Computed values

CuAu (#221), at the lattice parameters of PdCu
functional: rSCAN
density of states within about 0.2 eV of the Fermi level: 0.268 states/eV per atom
mean Fermi velocity: 11.99 10⁵ m/s